Simulation summary

WHf$_{2}$SiO$_{8}$ in P3m1, P = 2 GPa
functional: DFT-PBEsol
near-Fermi-level density of states (DOS, window half-width ≈ 0.4 eV): 0.369 states/eV per atom

Ti$_{2}$VPt in Fm-3m
functional: LDA (VWN)
magnetization M: 0.00 μ_B/atom

ordered Ta$_{0.25}$Nb$_{0.75}$O$_{2}$ in Pmmm, ε$_{biax}$ = +0.5% in the (001) plane
functional: DFT-r2SCAN
first-shell Ta bond distance (max.): 2.063 Å
strain perpendicular to the (001) plane: -0.223 %

PtZrSSe$_{3}$, two-dimensional structure, in-plane ε$_{xx}$ = ε$_{yy}$ = -0.75%
functional: DFT-PBE
remark: doubtful
ionization potential: 5.40 eV